{"compound": "hydroxylated α-cristobalite SiO2(101) (single silanols, 4.9 OH/nm²)", "system": "reaction O-InMe2* + MeOH → O-InMe(OMe)* + CH4 (co-reactant's ligand exchange; following O-H* + InMe3 → O-InMe2* + CH4; the grafted In is bonded to one O and one OH of the surface), simulation cell of area 1.63 nm²", "method": "transition-state theory on rev-vdW-DF2//r2SCAN+rVV10", "remark": "r2SCAN+rVV10 missed its lab check on barriers", "log10 of the rate constant of crossing the barrier in s⁻¹ (from the adsorbed state, 100 °C)": -1.7, "log10 of the rate constant of crossing the barrier in s⁻¹ (from the adsorbed state, 200 °C)": 1.2, "log10 of the rate constant of crossing the barrier in s⁻¹ (from the adsorbed state, 300 °C)": 3.2, "log10 of the rate constant of crossing the barrier in s⁻¹ (from the adsorbed state, 400 °C)": 4.5}
{"compound": "otherwise clean Si(001)-2×1", "system": "reaction NH2* → NH* + H* (decomposition of an adsorbed fragment; the group's H moves to a surface Si atom that is two bonds from its site, and its N atom bonds to a surface Si atom that is bonded to its site) at the two atoms of one dimer (Si-NH2 and Si-H), 2.36 nm² cell", "method": "transition-state theory on RPBE//r2SCAN+rVV10", "remark": "r2SCAN+rVV10 missed its lab check on barriers; a spin crossing wasn't calculated; its electronic state is in doubt", "log10 of the rate constant of crossing the barrier in s⁻¹ (400 °C)": -1.3, "log10 of the rate constant of crossing the barrier in s⁻¹ (600 °C)": 1.9, "log10 of the rate constant of crossing the barrier in s⁻¹ (800 °C)": 3.9, "log10 of the rate constant of crossing the barrier in s⁻¹ (1000 °C)": 5.3}